Simulation summary

At the RPBE//rev-vdW-DF2 level, CH3OH* dissociation into CH3* and OH* on Ir(111) with 2.9 preadsorbed CH2CHCH2 per nm² (surface cell area 1.03 nm²) (remark: the program warned about an electronic state; a lower path, on which other bonds change too, may exist; the reactant is unbound in this method, so this means little) shows an activation barrier from the adsorbed reactant of 2.48 eV.